Simulation summary

gaseous VHEt3, name: triethylhydridovanadium by ωB97X-D3(BJ) -> Hirshfeld spin population on each ethyl ligand -0.01